Computed values

1. amorphous InGaZnO4, O atom (bonded to 2 In and 2 Zn; 2.77 Å from the defect) at interstitial H (charge -1; as H on metal; nearest metals Zn at 1.6 Å, Ga at 1.9 Å, Zn at 2.7 Å, Zn at 3.0 Å and Zn at 3.6 Å): r²SCAN (remark: such values missed their lab check; a learned potential made the glass; usually not the lowest form at this charge) electric quadrupole coupling constant C_Q of the O-17 nucleus -2.46 MHz, electric field gradient asymmetry parameter 0.41
2. amorphous In-Ga-Zn oxide (In:Ga:Zn = 1:2:1), O atom (bonded to 2 In and 1 Ga at 1.84 to 2.26 Å), defect-free, quenched sample 2: r2SCAN with semicore states (remark: such values missed their lab check; a learned potential made the glass; the sign means little, as η is near 1) electric quadrupole coupling constant C_Q of the O-17 nucleus -3.92 MHz